Calculated properties

PBEsol gives the (110) surface of MgY2Ag [P4/mmm] (7.8 Å film) a calculated band gap of 0.00 eV. r2SCAN predicts that Pb$_4$SSe$_2$Te [P4/mmm, tetragonal] has a formation enthalpy of -0.61 eV per atom. r2SCAN predicts that Al substituting for Ni in NiCl2 [P63mc] (1 in 18) has a total spin magnetic moment of the cell of 33 μ_B and a largest local magnetic moment (spin contribution) of 1.591 μ_B. PBEsol gives the (100) facet of Ag$_2$BaGe$_2$ [I4/mmm, tetragonal] (9.1 Å film) a specific surface energy of 0.88 J/m^2. r2SCAN+rVV10 gives Se-site Sb (SbSe) (site 4 of 4) in Pb$_4$Mg$_3$S$_3$Se$_4$ [Cm, monoclinic] (1 in 12) a substitution energy of 2.51 eV. PBEsol gives P-site C (CP) in Sc$_8$P$_3$S$_4$O [R-3m, rhombohedral] (1 in 6) an electronic density of states near the Fermi level (within about 0.4 eV) of 0.364 states/eV per atom. r2SCAN gives Mo-site Hf (HfMo) in A15 Mo$_3$Ge [Pm-3n, cubic] (1 in 24) a lattice parameter a of 4.950 angstrom, an average distance from the dopant site to its 14 nearest neighbors of 2.896 angstrom and an atomic volume change ΔΩ/Ω$_0$ of 0.930 %. r2SCAN predicts that Al substituting for Cu in infinite-layer SrCuO2 [P4/mmm] (25% Al) has a lattice parameter a of 3.937 angstrom, a c-axis length of 3.418 angstrom, an average distance from the dopant site to its 4 nearest neighbors of 1.833 angstrom and an atomic volume change ΔΩ/Ω$_0$ of 0.665 %. r2SCAN+rVV10 gives CuPtBa [P-6m2, hexagonal] an electronic density of states near the Fermi level (within about 0.4 eV) of 0.402 states/eV per atom. SOGGA11 gives a neutral O vacancy defect (VO) (site 4 of 4) in Dion–Jacobson layered perovskite Nb$_3$Ba$_2$CsO$_{10}$ (32-atom cell) (remark: doubtful: the moment doesn't fit the electron count, so bands are partly filled on this k-mesh) a total spin magnetic moment of the cell of 1.362 μ_B and a largest local magnetic moment (spin contribution) of 0.298 μ_B. r2SCAN gives Al-site Ga (GaAl) in rhombohedral lanthanum aluminate [R-3c, rhombohedral] (1 in 8) a substitution energy of 3.37 eV. PBEsol predicts that Cu-site Au (AuCu) in α-CuI$_2$O$_6$ (1 in 4) has a total spin magnetic moment of the cell of 2 μ_B and a largest local magnetic moment (spin contribution) of 0.511 μ_B. HISS predicts that Sr$_5$Si$_4$ [C2/m, monoclinic] has a calculated band gap of 0.00 eV. HSE06 gives a neutral Sc vacancy defect (VSc) (site 1 of 2) in ordered Sc$_{0.625}$In$_{0.375}$N [Pmmm, orthorhombic] (32-atom cell) a calculated max. energy gap near E$_F$ of 1.786 eV and a calculated highest occupied to lowest unoccupied eigenvalue gap of 0.000 eV. PBEsol+DMFT gives the (100) facet of NiCdF$_4$ [Cmmm, orthorhombic] (10.4 Å film) a maximum PM-phase persistent d-shell moment of 1.943 μ_B and a largest instantaneous d-electron local moment of 1.958 μ_B. PBEsol gives Si-site Rh (RhSi) (site 5 of 5) in silicon carbide [P3m1, trigonal] (1 in 20) a calculated highest occupied to lowest unoccupied eigenvalue gap of 0.000 eV.